First-principles data

YAl₃N₄ in Pm3̄m by PBEsol => orientationally averaged effective hole mass (harmonic average) 0.424 m₀
Ga2Se3 in C2/m, sheet, 2 layers by rVV10 => orientationally averaged effective hole mass (harmonic average) 0.373 m₀
Sb₄S₂SeTe₃ in Cm, nanosheet, 2-layer-thick film by r2SCAN+D3(BJ) => orientationally averaged effective hole mass (harmonic average) 0.649 m₀
Rb₂Mg₂BiAs in Imma by SCAN+rVV10 (remark: doubtful) => orientationally averaged effective hole mass (harmonic average) 0.558 m₀
MoBrCl₃ in C2/m by HSE06 => orientationally averaged effective hole mass (harmonic average) 1.750 m₀
Cu₂ZnSiO₄ in C2/m by SCAN+rVV10 (remark: doubtful) => orientationally averaged effective hole mass (harmonic average) 2.119 m₀
Mg₃CdZnS₃Se₂ in Cm by LDA => orientationally averaged effective hole mass (harmonic average) 0.427 m₀
B₂Al₈P₂Sb₇As in Pm by MVS => orientationally averaged effective hole mass (harmonic average) 0.258 m₀
USb2O6 in C2/m by r2SCAN+D3(BJ) => orientationally averaged effective hole mass (harmonic average) 0.944 m₀
SbPS4 in C2221 by PBEsol => orientationally averaged effective hole mass (harmonic average) 0.818 m₀
MgAg₂GeSe₄ in I4̄ by PBEsol => orientationally averaged effective hole mass (harmonic average) 0.185 m₀, shear modulus (VRH average) 14.52 GPa, modulus of elasticity (Hill average) 40.01 GPa, elastic stiffness constant C11 66.68 GPa, elastic stiffness constant C12 48.86 GPa
Li₂MgZrSe₂S₂ in P2/m by LDA => orientationally averaged effective hole mass (harmonic average) 0.482 m₀
Ta₃NbN₄O₄ in Cm by r2SCAN (remark: doubtful) => orientationally averaged effective hole mass (harmonic average) 1.192 m₀
CaY2Se4 in Imma by MS1 => orientationally averaged effective hole mass (harmonic average) 0.733 m₀
Ca4GeTeSe4 in I4/m by PBEsol => orientationally averaged effective hole mass (harmonic average) 0.174 m₀, mixing energy relative to Ca₄GeSe₅ and Ca₄GeTe₅ in the I4 structure 5.940 meV atom⁻¹
Ca₂AgAu₃Ge₂S₈ in P2 by PBEsol => orientationally averaged effective hole mass (harmonic average) 0.497 m₀